Task: estimate the HSE06 result for Li on Ga's site in wurtzite GaN (P63mc) (net spin 2 μB at charge 0 and 1 μB at charge -1) (remark: such values missed their lab check).
Answer: effective phonon energy (charge 0, along the 0/-1 configuration coordinate) 34 meV, relaxation energy (charge -1, from the geometry of charge 0) 0.65 eV, Huang Rhys factor (charge -1, from the geometry of charge 0) 14 and effective phonon energy (charge -1, along the 0/-1 configuration coordinate) 42 meV

Task: estimate the HISS result for near-interfacial V_O in an amorphous La2O3/SiO2 bilayer, both layers amorphous (1.8 Å into the amorphous La2O3 from interface 1, total charge 0, reaction: the O vacancy + H2 → 2 H on its cations) (remark: one path at one site in one model; not checked against measurements).
Answer: energy of the initial state relative to the neutral site alone and H2 in the gas 0.26 eV

Task: estimate the r2SCAN+rVV10 on r2SCAN geometries result for an Ba atom dissolved interstitially in amorphous InGaZnO4 (charge state +2, averaged over cells) (remark: not checked against measurements; a learned potential made the glass; a lower path may be missing).
Answer: barrier to migrate 10 Å from its lowest site 4.29 eV

Q: What does r2SCAN+rVV10 give for the band of the wag of AsH2 bonded to Ge (one mode per cell) at the reacting site after the step AsH3(g) → AsH2* + H* (at the two atoms of one dimer (bare Ge and bare Ge)) on otherwise H-passivated Si(001)-(2×1) surface (2.4 nm² per periodic cell) (remark: not checked against measurements; this method's intensities are noisy on Si and Ge, and weak ones by twofold or more; the product may have lower forms)?
A: The infrared intensity (per cell, field normal to the surface) is 6.1 km/mol.

Task: estimate the RPBE result for substitutional Sc in α-cobalt (remark: this method missed its lab check).
Answer: relaxation volume 8.2 Å³, slope of the formation energy with tensile biaxial strain in the (001) plane -121 meV/% and slope of the formation energy with tensile strain under uniaxial stress along [100] -34 meV/%

Task: estimate the r2SCAN+rVV10 result for tetragonal P42/nmc ZrO2 co-doped with Y on 6.25% of cation sites and F on 3.12% of anion sites (zero stress, one Zr30Y2O62F2 special quasirandom structure (SQS)).
Answer: effective coordination number of Y 7.6, mean bond length of Y 2.287 Å, effective coordination number of Zr 6.6, mean bond length of Zr 2.153 Å, effective coordination number of O 3.3 and mean bond length of O 2.158 Å

Q: What does scalar-relativistic r2SCAN give for an isolated pair of neutral C and Ca atoms (lowest electronic state found, spin-unrestricted)?
A: The net number of unpaired spins (0.1 Å apart) is 2, the net number of unpaired spins (0.125 Å apart) is 2, the net number of unpaired spins (0.35 Å apart) is 0.00, the net number of unpaired spins (0.4 Å apart) is 0.00, the net number of unpaired spins (0.45 Å apart) is 0.00 and the net number of unpaired spins (0.5 Å apart) is 0.00.

Task: estimate the LAK on r2SCAN geometries result for an In atom (bonded to 5 O; 2.66 Å from the defect) at an O vacancy holding two H (charge +2; as one H on metal and a hydroxyl; the missing O was bonded to 1 In and 3 Zn; nearest metals Zn at 1.9 Å, Zn at 2.0 Å, Zn at 2.4 Å, In at 2.6 Å and Ga at 3.1 Å) in a-InGaZnO (In:Ga:Zn = 1:1:4) (remark: such values missed their lab check, which had only other elements; a learned potential made the glass).
Answer: quadrupole coupling C_Q of ¹¹⁵In 153 MHz